Q: What does EV93 give for Al₂SbAs (space group #65) (1 + 1 superlattice)?
A: The extinction coefficient at 193 nm is 2.509 and the long-wavelength refractive index (mean over directions) is 3.050.